{"formula": "thortveitite-type Sc2Ge2O7", "xc": "GGA-PBEsol", "volume [Å³/atom]": 12.4}
{"formula": "HfTaNi4Si4", "sg": "Cmmm, No. 65", "case": "at 15 GPa", "xc": "GGA-PBEsol", "density of states within about 0.2 eV of the Fermi level [states/eV per atom]": 0.534}
{"formula": "A15 Ta3Ge", "sg": "Pm-3n", "xc": "HSE", "calculated band gap [eV]": 0.00, "experiment": "band gap = 0 eV (A15 (Cr3Si type), a metal, no gap)"}
{"formula": "Cd2YSbO6", "sg": "R3, No. 146", "xc": "vdW-DF-cx", "volume [Å³/atom]": 13.4}